crystal & case & theory & nearest nonbonded approach of adsorbate Cl to surface Cl [Å] & largest Δr(Si–Cl) upon adsorption [Å] \\
\hline
SiCl4 adsorbed on Si(100)-(2×1), with one Cl on each dimer atom & coverage 0.85 per nm², intact & r2SCAN+rVV10 & 3.54 & 0.003 \\